First-principles data

Be4PbAs3 (P4/mmm, No. 123) by r2SCAN -> magnetic moment 0.00 μ_B/atom
C15 NaAu2 by r2SCAN -> magnetic moment 0.00 μ_B/atom
Zn3ScGaO6 (R3m, No. 160) by r2SCAN -> ρ 5.35 g/cm³, ΔE vs. competing phases 24 meV/atom, energy of cohesion 4.81 eV/atom
Mg3ScO3N (P4/mmm, No. 123) by r2SCAN -> average electron effective mass 0.29 m0
Rb2AgP (Cmcm, No. 63) by r2SCAN+rVV10 -> magnetic moment 0.00 μ_B/atom
cubic MgZrF6, temperature: 300 by PET-MAD, anharmonic (SCPH), on a structure that the potential relaxed and DFT didn't -> static ω_min in the supercell (SCPH, ML potential, T = 300 K) 16 1/cm, SCPH static frequency of the lowest cell-doubling phonon at 300 K with an MLIP 16 1/cm, anharmonicity metric σ_A (MLFF-based SCPH, T = 300 K) 0.27, vibrational free energy F_vib at T = 300 K (SCPH, ML potential) 13.1 meV/atom, onset temperature of phonon stability (SCPH, ML potential) 160 K
Sc2ZrS4 (C2/m, No. 12) by r2SCAN -> calculated bandgap 0.00 eV
TaO2(ClO2) (P2_1, No. 4) by r2SCAN+rVV10 -> heat of formation -1.65 eV/atom
AgTiO(AsO4) (Pna2_1, No. 33) by r2SCAN -> heat of formation -1.87 eV/atom
NaTlBi2S4 (P2/m, No. 10) by HSE06 -> calculated bandgap 0.57 eV
Ge2SeS (Pmc2_1, No. 26) by HSE06 -> magnetic moment 0.00 μ_B/atom
CuBe2BS4 (I-4, No. 82) by r2SCAN -> atomic volume 14.3 Å³ per atom
KAlGe (P4/nmm, No. 129) by r2SCAN -> electrical resistivity due to phonon scattering at 300 K along the least resistive direction 70.74 μΩ-cm, ratio of the largest to the smallest principal resistivity 203.97, r2SCAN electron-phonon resistivity at 77 K in the Ziman approximation 18.89 μΩ-cm, temperature coefficient of resistivity (TCR) due to electron-phonon scattering at 300 K, calculated with r2SCAN 0.36 % per K, Drude mean free time of electrons at 300 K from the r2SCAN functional 11.7 fs, ħω_p (r²SCAN) 1.99 eV
Ba7Mg26P7 (P4/mmm, No. 123) by PBEsol -> magnetic moment 0.01 μ_B/atom
Ca3In4N3 (I4/mmm, No. 139) by r2SCAN+rVV10 -> largest principal value of the plasma frequency tensor 6.47 eV, largest minus smallest principal plasma frequency 4.59 eV
K2LiWSb3O12 (P312) by r2SCAN -> ρ 4.67 g/cm³, ΔE vs. competing phases 48 meV/atom, energy of cohesion 4.68 eV/atom